{"formula": "cubic ZnTe(110)/cubic CdS(110) heterostructure", "xc": "DFT-HSE06", "valence band offset of ZnTe with respect to CdS [eV]": 1.36}
{"formula": "P63/mmc WSe2(0001) on I-42m Cu2CdGeTe4(110)", "xc": "r2SCAN+rVV10 with HSE06 band edges", "valence band offset of WSe2 with respect to Cu2CdGeTe4 [eV]": -0.53, "conduction band offset of WSe2 with respect to Cu2CdGeTe4 [eV]": 0.36}
{"formula": "I41md NbP(103) on R-3m GeSb2Te4(0001)", "xc": "r2SCAN+rVV10", "remark": "this method failed a lab check: work of separation", "W_sep [J m⁻²]": 0.55}
{"formula": "hexagonal MgB2(0001)/rhombohedral In6WO12(0001)", "xc": "r2SCAN+rVV10", "remark": "this method failed a lab check: work of separation", "W_sep [J m⁻²]": 2.56}